Calculated properties

Crystal	Space group	Theory	R2SCAN gap without the coupling [eV]
Tl2Pb2O3	C2/c	DFT (r2SCAN)	1.57
LaAlF6	R-3m	DFT (r2SCAN)	5.82
HgPdS2	C2/c	DFT (r2SCAN)	1.23
Rb2TiSe3	P-1	DFT (r2SCAN)	1.42